DFT results

- Zn(NO3)2 (R3): r²SCAN+rVV10 density 3.16 g/cm³, energy above competing phases 6 meV/atom, cohesive energy 3.79 eV/atom
- NbCrGe (P-62m): DFT (PBE) density 8.13 g/cm³, energy above competing phases 40 meV/atom, cohesive energy 5.22 eV/atom, states at Fermi level 0.59 per eV per atom
- RbSbF6 (R-3): DFT (r2SCAN) density 4.13 g/cm³, energy above competing phases -276 meV/atom
- ZrICl (C2/m): r²SCAN+rVV10 density 5.20 g/cm³, energy above competing phases 26 meV/atom, cohesive energy 4.43 eV/atom
- Lu4PbC2Sb (Pmma, #51): r²SCAN+rVV10 density 10.76 g/cm³, energy above competing phases 12 meV/atom, cohesive energy 5.75 eV/atom, states at Fermi level 0.37 per eV per atom
- RbCuO (Cmcm, #63): r²SCAN+rVV10 density 3.99 g/cm³, energy above competing phases 15 meV/atom, cohesive energy 3.66 eV/atom
- K2Li3InO4 (P-1): DFT (r2SCAN) density 3.45 g/cm³, energy above competing phases 21 meV/atom, cohesive energy 3.80 eV/atom
- TiP (titanium(III) phosphide) (P6_3/mmc, #194): DFT (PBEsol) density 4.27 g/cm³, states at Fermi level 0.77 per eV per atom; vs observed: TiP (hexagonal, P63/mmc): density = 4.27 g/cm³ (theoretical density)
- cubic Na3SbSe4 (I-43m): r²SCAN+rVV10 density 4.11 g/cm³, energy above competing phases -3 meV/atom, cohesive energy 3.00 eV/atom
- InCl (indium monochloride) (P6_3mc, #186): DFT (r2SCAN) density 3.44 g/cm³, energy above competing phases 116 meV/atom, cohesive energy 2.71 eV/atom; vs observed: InCl (P213): density = 4.2 g/cm³, cohesive energy = 2.95 eV per atom
- chalcopyrite BeSnAs2 (I-42d): DFT (r2SCAN) density 5.18 g/cm³, energy above competing phases -73 meV/atom, cohesive energy 3.45 eV/atom
- H3AsO3 (arsenic trihydroxide) (R3, #146): r²SCAN+rVV10 density 2.68 g/cm³, energy above competing phases 22 meV/atom, cohesive energy 3.79 eV/atom